Simulation summary

compound  case  theory  remark  bond dissociation energy (BDE) at 0 K [eV]
reaction SeH(NiPr2)(g) → SeH(g) + NiPr2(g)  -  CCSD(T)//ωB97X-D3(BJ)  not checked against measurements  1.95
gas-phase dissociation Ge(OH)(iPr-amd) → Ge(iPr-amd) + OH  iPr-amd: N,N'-diisopropylacetamidinato  ωB97M-V//ωB97X-D3(BJ)  not checked against measurements  4.15
gas-phase dissociation Si(OMe)3(dmae) → Si(OMe)2(dmae) + OCH3  dmae: 2-dimethylaminoethoxo  r2SCAN-D4//ωB97X-D3(BJ)  not checked against measurements  4.75
the gas-phase dissociation CrCp(OH) → CrCp + OH  -  r2SCAN-D4//ωB97X-D3(BJ)  not checked against measurements  4.50